DFT results

crystal	system	theory	remark	result
clean strained Ge(001)-(2×1), ε∥ = +1.5%	reaction Si2H6(g) → Si2H5* + H* (dissociative adsorption) at the two atoms of one dimer (bare Ge and bare Ge), in-plane supercell area 2.64 nm²	HSE06-D3(BJ)//r2SCAN+rVV10	r2SCAN+rVV10 missed its lab check on barriers	activation energy from the adsorbed state 0.60 eV; transition-state energy relative to the separated reactants -0.15 eV; reverse reaction barrier 1.80 eV; overall energy barrier (largest rise from any state to a later one) 0.60 eV
bare Ru(0001)	(cyclopentadienyl)tris(dimethylamido)hafnium adsorbed on a full inhibitor layer of C6H6 (bound by C6H6 → C6H6*; 2.5 per nm²), less one molecule per cell,, 1.57 nm² cell	rev-vdW-DF2//r2SCAN+rVV10	not checked against measurements	energy change on adsorption of the intact molecule (negative if bound) -1.34 eV
interstitial H in non-crystalline In-Ga oxide of metal ratio In:Ga = 1:5	Δμ = 0 relative to ½H2, EF = CBM, sample 2 with 180 atoms	HSE06 (relaxed in HSE06)	a learned potential made the glass; the activation energy is too high, to judge by measurements	E_f + Em (lowest formation energy, long-range migration barrier), q = +1 0.91 eV
bare W(110)	reaction CF3C2H4SH → C3H4F3S* + H* (by S-H scission), 1.13 nm² cell, gas at 10 Pa	transition-state theory on rev-vdW-DF2//r2SCAN+rVV10	this method missed its lab check on sticking probabilities; an upper limit; no saddle was found	base-10 logarithm of the per-site net rate in s⁻¹ at 150 °C, assuming no competing reactions 4.4; base-10 logarithm of the per-site net rate in s⁻¹ at 250 °C, assuming no competing reactions 4.3; base-10 logarithm of the per-site net rate in s⁻¹ at 350 °C, assuming no competing reactions 4.3; base-10 logarithm of the per-site net rate in s⁻¹ at 450 °C, assuming no competing reactions 4.2